DFT results

cubic diamond (carbon), substitutional P atom neighboring a substitutional P atom by DFT-HSE06 -> net spin moment (charge +2) 0 μB
zircon-type hafnium orthosilicate, La substitutional on Hf neighboring an Al substitutional on Si by DFT-HSE06 (remark: the host may rearrange around Al_Si–La_Hf(+1); Al_Si–La_Hf can rearrange into a lower defect) -> net spin moment (charge +1) 1 μB
α-quartz germanium oxide, H interstitial neighboring a P substitutional on Ge by DFT-HSE06 (remark: the host may rearrange around P_Ge–H_i(0)) -> net spin moment (charge 0) 0 μB
diamond-cubic germanium [Fd-3m], substitutional In atom neighboring a substitutional Al atom by DFT-HSE06 -> net spin moment (charge 0) 0 μB, net spin moment (charge -1) 1 μB, net spin moment (charge -2) 0 μB
rhombohedral lanthanum aluminum oxide [R-3c], H interstitial neighboring the H interstitial by DFT-HSE06 -> net spin moment (charge +2) 0 μB, net spin moment (charge 0) 0 μB
alpha-quartz silicon dioxide [P3221], C substitutional on O neighboring an Al substitutional on Si by DFT-HSE06 (remark: Al_Si–C_O(-1) is lower with its parts further apart) -> net spin moment (charge -1) 2 μB